Simulation summary

Ti₆Fe₅In₂ (space group Cmmm) by r²SCAN, for its lowest face => surface energy γ 0.74 J/m^2, WF 4.19 eV
MnBe₂P₂ (space group P4₂/nmc) by DFT (r2SCAN) => volume per atom 15.2 Å3/atom
Co₉Ga₈Sb₂ (space group C2/m) by DFT (r2SCAN) => E_form -0.13 eV/atom
Ti₈N₇ (space group Fm-3m) by DFT (r2SCAN) => volume per atom 10.1 Å3/atom